Within r2SCAN+SOC, Ti3GaC (Cmcm, No. 63) (uniaxial strain ε = -0.8% along [001]) is found to have a density of states within about 0.2 eV of the Fermi level of 0.615 states/eV per atom, an energy relative to the unstrained cell of 0.848 meV/atom and a uniaxial stress, positive in tension of -2.472 GPa.

Within optB88-vdW, TaGe2 (I4/mmm, No. 139) (cell parameters taken from MoGe2) is found to have a density of states within about 0.2 eV of the Fermi level of 0.282 states/eV per atom and a mean Fermi velocity of 7.826 10⁵ m/s.

CaCu (Cmcm, No. 63) was studied in r2SCAN+SOC, where its density of states within about 0.2 eV of the Fermi level equals 0.518 states/eV per atom and its mean Fermi velocity equals 5.770 10⁵ m/s.

D022 TiAl3 was studied in rMS-RPBEl, where its density of states within about 0.2 eV of the Fermi level equals 0.436 states/eV per atom and its mean Fermi velocity equals 4.732 10⁵ m/s.